Simulation summary

DFT (r2SCAN) predicts that BaRh₂Sn (space group P6₃/mmc) (-2% (101̄0) biaxial strain) has a volume of 25 Å³/atom.

HISS predicts that PdAuSn6 (space group R-3) has a calculated band gap of 0.0 eV.